Calculations on AlMe2(OiPr) adsorbed on bare wurtzite ZnO(10-10) (coverage 0.75 per nm², intact) with HSE06-D3//r²SCAN+rVV10 (remark: not checked against measurements; counts from the monomer, though the vapour can be largely dimers) yield an adsorption energy (negative if bound) of -3.31 eV.